Calculations on K2CdSnS4 in C2 with PBEsol yield a largest longitudinal piezoelectric stress coefficient of 0.54 C/m², a hydrostatic piezoelectric coefficient of 12.3 pC/N, a largest coupling of a longitudinal thickness vibration of 10.0 %, a largest coupling of a shear thickness vibration of 14.6 %, a largest transverse coefficient e31,f of a clamped film of 0.70 C/m² and a largest harvesting figure e31,f²/ε of 4.8 GPa. With r²SCAN+rVV10, we obtain for RbYTe₂ in P6₃/mmc a static dielectric constant of 11.1.